Within GGA-PBEsol, MoNb2O6 in P4_2/mnm, #136 is found to have a formation energy of -2.40 eV/atom. Within PET-OMat-S+D3(BJ) (machine-learned potential), CdSiN2 in R3m, #160 is found to have an elastic constant C44 of 45.95 GPa. BSbO4 in I41/amd was studied in LDA, where its volume equals 9.2 Å³/atom. Within LDA, ordered Al0.5Ga0.5P in P-4m2, #115 is found to have a hole mass (harmonic mean over directions) of 0.254 m_e.